Within r2SCAN, a thin film exposing the (11-20) face of Mg2LaZn2Sn2 (~9 Å thick, indexed on the ordered crystal's axes, outermost Mg replaced by Li) is found to have a work function Φ of 3.70 eV.
Within r2SCAN, the (0001) surface of BiAs3 (space group R-3m) (11.0 Å film) (remark: doubtful) is found to have a work function Φ of 4.29 eV.
Within r2SCAN, a (100) film of LaRhPdSbAs (about 9 Å thick (on the ordered crystal's own axes), with Ni for the outermost Rh) is found to have a work function Φ of 4.06 eV.
Within r2SCAN, a hafnium diantimonide(101) slab (space group No. 140) (t_film = 9.0 Å) is found to have a work function Φ of 4.87 eV.
a Ti4Mo(010) slab (space group No. 11) (t_film = 6.5 Å) was studied in PBEsol, where its work function Φ equals 4.46 eV.
Within r2SCAN+SOC, the (11-20) surface of Sc4PtAu2Zn (space group R-3m) (7.0 Å film) is found to have a work function Φ of 3.68 eV.
a Ba3In2Bi4(010) slab (space group No. 12) (t_film = 9.8 Å) was studied in r2SCAN, where its work function Φ equals 3.34 eV.
an YZr2N3(001) slab (space group No. 139) (t_film = 20.9 Å) was studied in r2SCAN+D3(BJ), where its work function Φ equals 2.09 eV.
A thin film exposing the (100) face of Ir8Rh (≈8-Å-thick layer, film plane {110} in the underlying cubic frame, outermost Ir exchanged for Au) was studied in PBEsol, where its work function Φ equals 5.29 eV.
Within vdW-DF2, a thin film exposing the (101) face of NbIr (≈9 Å thick, Nb → V substitution at the outermost Nb sites) is found to have a work function Φ of 4.33 eV.
a Zr5C4N(010) slab (space group No. 71) (t_film = 7.0 Å) was studied in HSE06 (remark: doubtful), where its work function Φ equals 3.34 eV.
The (001) surface of Bi5Se8 (space group F-43m) (17.9 Å film) was studied in PBEsol, where its work function Φ equals 5.30 eV.
A thin film exposing the (101) face of NbRh (≈11 Å thick, Nb → V substitution at the outermost Nb sites) was studied in r2SCAN (remark: doubtful: the cells may differ in a second way, such as a distortion that only some of them made, so their differences needn't come from the stated change), where its work function Φ equals 4.35 eV.
The (101) surface of Hf4NbZn5 (space group P4/mmm) (9.8 Å film) was studied in BEEF-vdW, where its work function Φ equals 4.16 eV.
a Zr2MoAu(110) slab (space group No. 123) (t_film = 4.8 Å) was studied in r2SCAN, where its work function Φ equals 3.93 eV.
Within SG4, the (100) surface of Ti4MoC4 (space group I4/m) (13.5 Å film) is found to have a work function Φ of 3.71 eV.